Simulation summary

crystal, space group, case, functional, ionization energy [eV], experiment
InGeS3, -, sheet, TM, 6.4, -
hexagonal LiBaP(11-20), "P63/mmc, #194", 11.2 Å film, HSEsol, 3.3, -
tetragonal strontium zinc tungstate (Sr2ZnWO6), "I4/m, #87", "(100) surface, 8.3 Å film", r2SCAN+D3(BJ)-ATM, 5.7, -
cubic MgCuP(110), "F-43m, #216", 4.1 Å film, DFT-LDA, 3.8, -
monoclinic Al3PAs2(100), "C2, #5", 17.8 Å film, r2SCAN meta-GGA, 5.7, -
Na2Tl3Br5, -, "(100) film, about 13 Å thick (on the ordered crystal's own axes)", HSE12+SOC, 6.2, -
monoclinic Mg2CdZnO4(010), "Cm, #8", 8.3 Å film, r2SCAN+rVV10, 5.8, -
cubic AuBiTe(001), "P213, #198", 6.9 Å film, DFT (PBEsol), 4.6, -
tetragonal Cu2InAlSe4(100), "I-42m, #121", 14.2 Å film, HSE12, 5.3, -
t-sodium tetrathioantimonate(100), -, 10.6 Å film, r2SCAN meta-GGA, 6.5, -
monoclinic NaLiZnSe2(110), "C2/m, #12", 15.2 Å film, optB88-vdW, 5.3, -
CdSe, Pmmn, "(100) surface, 4.3 Å film", HISS, 6.8, CdSe (P63mc): ionisation energy 6.65 eV